When an In atom (bonded to 5 O; 3.00 Å from the defect) at interstitial H (charge -1; as a hydroxyl; nearest metals In at 2.9 Å, In at 2.9 Å, In at 2.9 Å, In at 3.0 Å and In at 3.0 Å) in amorphous In2O3 is calculated with DFT (r2SCAN) (remark: such values missed their lab check, which had only other elements; a learned potential made the glass; it may ionize in a larger cell; metals trap two of the electrons, and in HSE06 such forms are almost never as stable as charge +1; includes a lasting rearrangement of the glass), the C_Q(¹¹⁵In) is 205 MHz and the asymmetry η<sub>Q</sub> of the quadrupole coupling tensor is 0.82.